First-principles data

Formula & Space group & Functional & Result & observed \\
\hline
Lu$_{4}$N$_{2}$S$_{3}$ & C2/m & r²SCAN & shear modulus 54 GPa; Young's modulus 135 GPa & - \\
cubic CaO$_{3}$Zr & - & r²SCAN & bulk modulus 169 GPa & CaO3Zr (GdFeO3-type perovskite, Pnma): bulk modulus 154 GPa (isothermal, from high-pressure compression) \\